Calculated properties

| crystal | symmetry | system | theory | remark | result |
|---|---|---|---|---|---|
| Pd3Si (palladium silicide) | Pnma | - | r2SCAN meta-GGA | - | calculated band gap 0.00 eV |
| Gd2ZrO5 (gadolinium zirconium oxide) | Cmcm | - | a test of r2SCAN's magnetic order (no splitting calculated) | not an altermagnet | mean altermagnetic splitting in HSE06 0.000 eV |
| Ag2CuTaTe4 (silver copper tantalum telluride) | P-42m | - | r2SCAN+rVV10 | - | net moment 0.00 μB per atom |
| Al4SiO8 | P21 | - | r2SCAN meta-GGA | - | energy of formation -3.22 eV per atom |
| AgVAs2S6 | P1 | - | G0W0 from HSE06 | - | least direct gap within one spin by G0W0 from HSE06 2.07 eV; splitting of the conduction edge between the spins by G0W0 from HSE06 0.54 eV; band gap by G0W0 from HSE06 1.98 eV; splitting of the valence edge between the spins by G0W0 from HSE06 0.12 eV |
| Cu3Co3Te2O12 | I213 | - | r2SCAN+U | - | density 6.14 g/cm³; energy above competing phases 4 meV/atom |
| Ni4Al intermetallic | I4/m | - | r2SCAN meta-GGA | - | net moment 0.31 μB per atom |
| rock-salt HfN | Fm-3m | substrate: MgO(001) | r2SCAN meta-GGA | - | strain at the best simple match to MgO(001) 7.1 %; strain at the best match to MgO(001) that keeps its symmetry 7.1 %; strain at the best simple match to MgO(001) that keeps its symmetry 7.1 %; smallest cell that fits MgO(001) within 2% 80 Å² |
| Hf3NiP2 | Pnma | - | PBEsol+DMFT at 600 K with a fixed double counting, paramagnetic | - | paramagnet's gap by DMFT 0.0 eV; mass enhancement by DMFT 1.04; electronic heat capacity coefficient γ by DMFT, per formula unit 7.1 mJ/(mol K²); largest instantaneous local moment along one axis by DMFT 0.99 μB; paramagnet's largest lasting local moment along one axis by DMFT 0.04 μB |
| SrLaMgRuO6(11-1) surface | Pc | - | r2SCAN meta-GGA | may be polar | surface energy 1.45 J/m² |
| ordered Mg0.25Cd0.75Te(124) surface | Amm2 | - | r2SCAN+rVV10 | - | surface energy 0.40 J/m² |
| NiB | Cmcm | temperature: 1600 | PET-MAD corrected by r2SCAN, by classical dynamics | - | mean linear thermal expansion from 300 K to 1600 K in dynamics under a potential corrected by DFT 14.5 10⁻⁶/K |